At the HSE12s level, Ti3Nb3Ir2 in Pmm2 shows a DOS near EF (about ±0.4 eV) of 0.688 states/eV per atom. According to r2SCAN meta-GGA, a neutral Sb-on-Al antisite in Hf2Pt2AlSb in Fdd2 (24-atom cell, from the pure elements) has a formation energy E_f of 2.12 eV.